DFT results

* rhombohedral Ba<sub>2</sub>PtCuZn<sub>6</sub>(10-10) slab (R-3m, No. 166), film 7.6 angstroms in thickness: r2SCAN meta-GGA mean density of states in a window of roughly ±0.2 eV centred on E<sub>F</sub> 0.520 states/eV per atom